DFT results

Formula & Space group & Theory & Remark & Result \\
\hline
Zn4SeS3F4 & P1 & r²SCAN+D3(BJ) & doubtful & hole mass (harmonic mean over directions) 4.788 m_e \\
monoclinic K2SnCl2I4 & C2/m & r²SCAN+D3(BJ)-ATM & - & hole mass (harmonic mean over directions) 0.860 m_e \\
monoclinic MgSb2F8 & C2/m & DFT-LDA & doubtful: it relaxed to a cell whose proportions differ from the given one's by over 8% & hole mass (harmonic mean over directions) 1.802 m_e \\
tetragonal LiNiBr4 & I-4 & r2SCAN meta-GGA & not the ground state & hole mass (harmonic mean over directions) 1.207 m_e; largest spin moment on one atom 1.712 μB \\
CsHI2 & C2/c & rVV10 & - & hole mass (harmonic mean over directions) 0.856 m_e; shear modulus (Hill average) 2.41 GPa; Young's modulus (Hill average) 6.65 GPa; Poisson's ratio (Hill average) 0.378; longitudinal speed of sound in a polycrystal 1.839 km/s \\
orthorhombic ordered MgS0.2Se0.8 & Immm & MGGAC & - & hole mass (harmonic mean over directions) 0.653 m_e \\
CsBaSb & P4/nmm & TASK & doubtful & hole mass (harmonic mean over directions) 1.310 m_e \\
trigonal Al2BP2As & P3m1 & r2SCAN meta-GGA & - & hole mass (harmonic mean over directions) 0.284 m_e \\